formula, symmetry, functional, "energy of mixing ΔE_mix (reference states: BAl3Sb2As2 and BIn3Sb2As2, both in space group Amm2) [meV per atom]"
BAl2InSb2As2, "Amm2, No. 38", r²SCAN, 18.20